First-principles data

LDA run on YSc2In2N5 (Imm2), +2% biaxial strain in the (001) plane finished: directionally averaged hole effective mass (harmonic mean) = 0.327 mₑ, elastic strain energy = 12.18 meV atom⁻¹, average of the two in-plane principal stresses (tension taken as positive) = 7.890 GPa
GGA-PBEsol run on BeHg2ZnTe4 (Pmm2) finished: ΔHf = -0.2 eV per atom